DFT results

| formula | system | theory | remark | result |
|---|---|---|---|---|
| pristine α-Al2O3(0001) | surface Al atom (bonded to 3 O, and to C of the adsorbate; 0.7 Å above the adsorbate-free surface's top heavy atom) beside reacted SiMe3(OMe) (split into C3H9OSi (on Al and O) and CH3 (on Al)), coverage = 0.73/nm2 | PBEsol ΔSCF on r2SCAN+rVV10 geometries | its lab check passed, but had no case like this; other products may be lower | EB(Al 2p3/2) − EB(substrate Al 2p3/2) -0.57 eV |
| AlN(0001) surface with three F atoms per four surface Al atoms | surface Al atom (bonded to F and 3 N; 1.8 Å below the surface's top heavy atom; one of 6 alike) | r2SCAN ΔSCF on r2SCAN+rVV10 geometries | its lab check passed, but had no case like this; the slab has an unscreened polarization field; the slab's own field lowers the top's lines by roughly 0.55 eV against the substrate's | EB(Al 2p3/2) − EB(substrate Al 2p3/2) 0.65 eV; Al 2p3/2 core-level shift excluding final-state screening, relative to the same line of the substrate 0.31 eV |
| clean RuAl(110) | Al atom (bonded to C and 2 Cl, and to 2 Ru and Al of the surface) of intact adsorbed AlMeCl2, coverage = 1.00/nm2 | PBEsol ΔSCF on r2SCAN+rVV10 geometries | not checked against measurements; at best metastable, as a reacted form is lower | core-level Al 2p3/2 binding-energy shift (relative to Al bonded to C and 2 Cl in gaseous AlMeCl2, after adding the adsorbate-free surface's work function) -3.44 eV |
| clean NiAl(110) | Al atom (bonded to 3 C, and to 2 Ni and Al of the surface) of intact adsorbed AlMe3, coverage = 1.08/nm2 | r2SCAN ΔSCF on r2SCAN+rVV10 geometries | not checked against measurements | core-level Al 2p3/2 binding-energy shift (relative to Al bonded to 3 C in gaseous AlMe3, after adding the adsorbate-free surface's work function) -2.17 eV; initial-state part of the Al 2p3/2 shift (relative to Al bonded to 3 C in gaseous AlMe3, after adding the adsorbate-free surface's work function) 0.63 eV; final-state (screening) part of the Al 2p3/2 shift (relative to Al bonded to 3 C in gaseous AlMe3, after adding the adsorbate-free surface's work function) -2.80 eV |
| OH-terminated α-cristobalite SiO2(101) bearing 4.9 single Si–OH groups per square nanometer | Al atom (in C4H10AlO4; bonded to O and C, and to 2 O of the surface) of the adsorbed product of the step O-AlMe(OiPr)* + O3 → O-AlMe(OCMe2-OOOH)* (earlier: AlMe2(OiPr) monomer binds at O-H and loses Me as CH4), coverage = 0.61/nm2 | PBEsol ΔSCF on r2SCAN+rVV10 geometries | not checked against measurements; the product may have lower forms | Al 2p3/2 XPS chemical shift with respect to Al bound to O and 2 C in gas-phase dimethylaluminium isopropoxide 0.02 eV |
| pristine Cu(111) | Al atom (bonded to 2 C and Cl, and to 3 Cu of the surface) of intact adsorbed AlMe2Cl, coverage = 1.14/nm2 | PBEsol ΔSCF on r2SCAN+rVV10 geometries | not checked against measurements | vacuum-referenced Al 2p3/2 BE shift (adsorbate-free substrate's work function added) from the vapor-phase Me2AlCl value for Al with bonds to 2 C and Cl -2.90 eV |
| O(2×2)/Ru(0001) surface with hcp-site O at 1/4 ML coverage | Al atom (in C2H6Al; bonded to 2 C, and to O and 2 Ru of the surface) of reacted AlMe3 (split into C2H6Al (on O and Ru) and CH3 (on Ru)), coverage = 0.99/nm2 | PBEsol ΔSCF on r2SCAN+rVV10 geometries | not checked against measurements; other products may be lower | core-level Al 2p3/2 binding-energy shift (relative to Al bonded to 3 C in gaseous AlMe3, after adding the adsorbate-free surface's work function) -1.19 eV |
| OH/4H-SiC(0001) (1 OH on every top-layer Si) | Al atom (bonded to 2 C and Cl, and to O of the surface) of intact adsorbed AlMe2Cl, coverage = 1.02/nm2 | PBEsol ΔSCF on r2SCAN+rVV10 geometries | not checked against measurements; an idealized termination | Al 2p3/2 core-level shift (CLS) referenced to Al coordinated by 2 C and Cl in the free AlMe2Cl molecule -2.38 eV |